ScTlS₂ [No. 166] / MACE-MPA-0 (machine-learned potential) / formation enthalpy: -1.37 eV/atom
Zr3Ti2VCu2 [C2] / DFT-HSE06 (remark: doubtful: it includes the strain energy of another functional's geometry) / formation enthalpy: 0.02 eV/atom
Sr₃MnFeO₇ [No. 63] / DFT-PBEsol (remark: not the ground state) / formation enthalpy: -2.35 eV/atom
LaScSi [No. 139] / BEEF-vdW / formation enthalpy: -0.61 eV/atom
Ga₃Al₂N₃P₂ [No. 8] / DFT-PBEsol / formation enthalpy: -0.58 eV/atom
Cd₃Se₂Te [No. 156] / DFT-PBEsol / formation enthalpy: -0.48 eV/atom
B2 NiGa [No. 221] / DFT-r2SCAN / formation enthalpy: -0.38 eV/atom; vs observed: formation enthalpy = -91 kJ/mol (B2)
Nb₃Ga₄ [No. 71] / mBEEF (remark: doubtful: it includes the strain energy of another functional's geometry) / formation enthalpy: -0.27 eV/atom
Hf₂SnSe₆ [No. 148] / DFT (LDA) (remark: doubtful: it includes the strain energy of another functional's geometry) / formation enthalpy: -0.96 eV/atom
In₃PBi₂ [No. 123] / RPA@r2SCAN / formation enthalpy: 0.12 eV/atom
Zn4SeSTe2 [Aem2] / DFT-PBEsol / formation enthalpy: -0.54 eV/atom
Sc9Al3SO2 [P-3m1] / DFT (LDA) (remark: doubtful: it includes the strain energy of another functional's geometry) / formation enthalpy: -1.42 eV/atom
NbMn3Ga2C2 [P3m1], spins ferromagnetic / DFT-PBEsol / formation enthalpy: -0.27 eV/atom
Na₂CdPbO₄ [No. 10] / DFT-PBEsol / formation enthalpy: -1.32 eV/atom
Pb₂Cd₃SnTe₆ [No. 156] / PET-OMAD-S (machine-learned potential) / formation enthalpy: -0.30 eV/atom
Sn2Si4C3Ge3 [Pmm2] / DFT (LDA) (remark: doubtful: it includes the strain energy of another functional's geometry) / formation enthalpy: 0.37 eV/atom
Mg₂Al₂ZnS₆ [No. 12] / DFT-PBEsol / formation enthalpy: -1.13 eV/atom
BaMo₂O₄ [No. 74] / DFT (LDA) (remark: doubtful: it includes the strain energy of another functional's geometry) / formation enthalpy: -2.15 eV/atom
KSnH [No. 11] / DFT-r2SCAN / formation enthalpy: -0.27 eV/atom
HfPdAgAl [No. 215] / optB86b-vdW (remark: doubtful: it includes the strain energy of another functional's geometry) / formation enthalpy: -0.48 eV/atom
Ir₂NiSn [No. 123] / DFT-PBEsol / formation enthalpy: -0.04 eV/atom
Na3RhO4 [I4/mmm] / MACE-MPA-0 (machine-learned potential) / formation enthalpy: -1.19 eV/atom
Hf₂Se₃ [No. 148] / SCAN (remark: doubtful: it includes the strain energy of another functional's geometry) / formation enthalpy: -1.36 eV/atom
NaAc₂FeS₆ [No. 225] / r2SCAN+rVV10 / formation enthalpy: -1.48 eV/atom